First-principles data

| Compound | Symmetry | Case | Theory | Remark | Result |
|---|---|---|---|---|---|
| Nb3Ir | Pm-3n | Ga substituting for Ir, 25% Ga | HISS | - | electronic density of states near the Fermi level (within about 0.4 eV) 0.573 states/eV per atom |
| B2 RuAl | Pm-3m | V substituting for Ru, 1 in 16 | PBEsol | - | electronic density of states near the Fermi level (within about 0.4 eV) 0.664 states/eV per atom |
| KLaMnO5Y | Imm2, No. 44 | - | r²SCAN | - | electronic density of states near the Fermi level (within about 0.4 eV) 0.172 states/eV per atom; spin polarisation in the vicinity of the Fermi level 100 %; largest single-site spin moment (m_max) 3.497 μB |
| Ni4P2Ti | P42/mnm, No. 136 | - | r2SCAN+rVV10 | - | electronic density of states near the Fermi level (within about 0.4 eV) 0.727 states/eV per atom |
| BInIr3 | Pm-3m, No. 221 | neutral B vacancy defect, 40-atom supercell | r²SCAN | - | electronic density of states near the Fermi level (within about 0.4 eV) 0.394 states/eV per atom |
| MgSn2Y | P4/mmm, No. 123 | Li-for-Mg substitution, 1 out of 8 | HSE06 | - | electronic density of states near the Fermi level (within about 0.4 eV) 0.422 states/eV per atom |
| AlC2Nb4Zn | P-6m2, No. 187 | - | MS1 | - | electronic density of states near the Fermi level (within about 0.4 eV) 0.423 states/eV per atom |
| GaInP2 | P4/mmm, No. 123 | - | WC+SOC | - | electronic density of states near the Fermi level (within about 0.4 eV) 0.470 states/eV per atom |
| 1T-PtSe2 | - | - | LDA | - | electronic density of states near the Fermi level (within about 0.4 eV) 0.266 states/eV per atom |
| CuV5 | C2/m, No. 12 | Zn-for-Cu substitution, 1 out of 4 | PBEsol | - | electronic density of states near the Fermi level (within about 0.4 eV) 1.179 states/eV per atom |
| MgYSc4Se8 | R3m | - | LDA | - | electronic density of states near the Fermi level (within about 0.4 eV) 0.521 states/eV per atom |
| 1T-Te2Ti | - | - | r2SCAN+rVV10 | - | electronic density of states near the Fermi level (within about 0.4 eV) 0.469 states/eV per atom |
| K3Na3Nb8O35P5 | R32, No. 155 | Cl-for-O substitution (site 6 of 7), 1 out of 35 | r²SCAN | - | electronic density of states near the Fermi level (within about 0.4 eV) 0.162 states/eV per atom |
| Cu2SeY2 | P-6m2, No. 187 | - | mBEEF | - | electronic density of states near the Fermi level (within about 0.4 eV) 0.582 states/eV per atom |
| CuPdRhTi | Pmmm, No. 47 | Ta-for-Ti substitution, 1 out of 8 | HSE06 | - | electronic density of states near the Fermi level (within about 0.4 eV) 0.322 states/eV per atom |
| BCo4La | P6/mmm, No. 191 | Ni-for-Co substitution (6-fold site), dopant: Ni, 12.5% | vdW-DF-cx | - | electronic density of states near the Fermi level (within about 0.4 eV) 1.225 states/eV per atom; spin polarisation in the vicinity of the Fermi level -45.18 %; total spin magnetic moment of the cell 5.083 μB; largest single-site spin moment (m_max) 1.499 μB |
| F6HgNa3 | R3, No. 146 | neutral Cu interstitial, 30-atom supercell | WC | - | electronic density of states near the Fermi level (within about 0.4 eV) 0.121 states/eV per atom; spin polarisation in the vicinity of the Fermi level -13.91 %; total spin magnetic moment of the cell 1.999 μB; largest single-site spin moment (m_max) 1.076 μB |
| Al3Co3NbTa | P4mm, No. 99 | Ni-for-Co substitution (next to 4 Al, 4 Co and 4 Ta), 1 out of 12 | PBEsol | - | electronic density of states near the Fermi level (within about 0.4 eV) 0.841 states/eV per atom; spin polarisation in the vicinity of the Fermi level 0.93 %; total spin magnetic moment of the cell 2.357 μB; largest single-site spin moment (m_max) 0.352 μB |
| PtTa | Pmma, No. 51 | - | HSE06 | - | electronic density of states near the Fermi level (within about 0.4 eV) 0.603 states/eV per atom |
| Ca2Ru3CoB4 | P-4m2 | C substituting for B (next to 4 Ru), 1 in 16 | HSE06 | - | electronic density of states near the Fermi level (within about 0.4 eV) 0.240 states/eV per atom |
| MgS8Ti4 | R-3m, No. 166 | Se-for-S substitution (4-fold site), dopant: Se, 3.12% | HSE06 | - | electronic density of states near the Fermi level (within about 0.4 eV) 0.337 states/eV per atom |
| Heusler MnCo2Si | Fm-3m | Ga substituting for Si, 1 in 8 | r²SCAN | - | electronic density of states near the Fermi level (within about 0.4 eV) 0.338 states/eV per atom; spin polarisation in the vicinity of the Fermi level 76.30 %; total spin magnetic moment of the cell 39.01 μB; largest single-site spin moment (m_max) 3.169 μB |
| Al3C4Y5 | P4/mbm, No. 127 | P-for-C substitution (next to 1 Al), 1 out of 16 | BLYP | - | electronic density of states near the Fermi level (within about 0.4 eV) 0.329 states/eV per atom |
| C2Hf3N5Ti4 | R3m, No. 160 | O-for-N substitution (site 2 of 5), dopant: O, 20% | LDA | doubtful: the average over energy may be far from the value at the Fermi level itself, and can even change the other way | electronic density of states near the Fermi level (within about 0.4 eV) 0.366 states/eV per atom |
| As3SSc4 | Cmmm, No. 65 | In-for-Sc substitution (next to 4 As and 2 S), 1 out of 16 | PBEsol | - | electronic density of states near the Fermi level (within about 0.4 eV) 0.291 states/eV per atom |
| Au6MgZn5 | C2/m, No. 12 | neutral C interstitial, 24-atom supercell | r²SCAN | - | electronic density of states near the Fermi level (within about 0.4 eV) 0.260 states/eV per atom |
| AlCoFe4 | P4/mmm, No. 123 | neutral antisite Fe on the Al sublattice, 24-atom supercell | r²SCAN | - | electronic density of states near the Fermi level (within about 0.4 eV) 0.560 states/eV per atom; spin polarisation in the vicinity of the Fermi level -45.33 %; total spin magnetic moment of the cell 51.78 μB; largest single-site spin moment (m_max) 2.934 μB |
| Fe6Ga2Al | C2/m | neutral Al-on-Fe antisite (next to 1 Al, 9 Fe and 4 Ga), 27-atom cell | HSE06 | - | electronic density of states near the Fermi level (within about 0.4 eV) 0.250 states/eV per atom; spin polarisation in the vicinity of the Fermi level -16.97 %; total spin magnetic moment of the cell 44.84 μB; largest single-site spin moment (m_max) 2.949 μB |
| Zr3Au2In | P4/mmm | neutral In vacancy, 24-atom cell | WC | - | electronic density of states near the Fermi level (within about 0.4 eV) 1.030 states/eV per atom |
| WP2 | Cmc21 | Ge substituting for W, 1 in 12 | PBEsol | - | electronic density of states near the Fermi level (within about 0.4 eV) 0.255 states/eV per atom |
| AuNb6Ru | Pm-3, No. 200 | neutral antisite Au on the Ru sublattice, 32-atom supercell | r²SCAN | - | electronic density of states near the Fermi level (within about 0.4 eV) 0.864 states/eV per atom |
| Mo3Se7TeV | Cm, No. 8 | - | SOGGA11 | - | electronic density of states near the Fermi level (within about 0.4 eV) 0.433 states/eV per atom |